Calculated properties

Within LDA, Hf4NiGa [P4/mcc] (remark: doubtful: it includes the strain energy of another functional's geometry) is found to have an E$_{form}$ of -0.37 eV per atom.
Within HSE06, In$_{2}$B$_{2}$NAs$_{3}$ [Amm2] (at 3 GPa) (remark: doubtful) is found to have a density of states N(E) averaged over approximately E$_{F}$ ± 0.2 eV of 0.274 states/eV per atom.